First-principles data

Ga3NiZr2 [Cm]
functional: DFT-r2SCAN
bulk modulus K: 133 GPa

TiTe (titanium(II) telluride) [P63/mmc]
functional: DFT-r2SCAN
bulk modulus K: 59 GPa

MnSb2O6 [P-31m]
functional: r2SCAN+rVV10
bulk modulus K: 137 GPa

SbSc3Te2 [R-3m]
functional: DFT-r2SCAN
bulk modulus K: 68 GPa

ErSiTa [P4/nmm]
functional: DFT-PBEsol
bulk modulus K: 123 GPa

B2Cr5Si [I4/mcm]
functional: DFT-r2SCAN
bulk modulus K: 165 GPa

MgO8Sc2Si2 [P21/c]
functional: DFT-r2SCAN
bulk modulus K: 117 GPa

BaInPd [Pbcm]
functional: DFT-r2SCAN
bulk modulus K: 43 GPa

Si10TaV2W2 [I4/mmm]
functional: DFT-r2SCAN
bulk modulus K: 206 GPa

N2Ti2Y [Immm]
functional: DFT-r2SCAN
bulk modulus K: 161 GPa

Al8Ge [I4/mmm]
functional: DFT-r2SCAN
bulk modulus K: 88 GPa

Cu3HfTe4 [P-43m]
functional: DFT-r2SCAN
bulk modulus K: 33 GPa

As7AuIn24Se24 [P1]
functional: r2SCAN+rVV10
bulk modulus K: 32 GPa

Mo4Ta2W3 [P-3m1]
functional: DFT-r2SCAN
bulk modulus K: 273 GPa

O7Ru2Sr2 [Fd-3m]
functional: DFT-r2SCAN
bulk modulus K: 162 GPa

quaternary Heusler AlCoFeV
functional: DFT-r2SCAN
bulk modulus K: 181 GPa

BCo2Zn [C2/m]
functional: DFT-PBEsol
bulk modulus K: 203 GPa

Y4ThN4 [R-3m]
functional: DFT-r2SCAN
bulk modulus K: 122 GPa

AgGaMg2Te4 [I-42m]
functional: r2SCAN+rVV10
bulk modulus K: 43 GPa

LaP2Pd2 [I4/mmm]
functional: DFT-r2SCAN
bulk modulus K: 132 GPa

Ni6SnY12 [Im-3]
functional: DFT-r2SCAN
bulk modulus K: 61 GPa

Ba2YGaTe5 [Cmc21]
functional: r2SCAN+rVV10
bulk modulus K: 33 GPa

CFe2GePr [Cmcm]
functional: DFT-r2SCAN
bulk modulus K: 113 GPa

PbS3Sn [Pnma]
functional: r2SCAN+rVV10
bulk modulus K: 37 GPa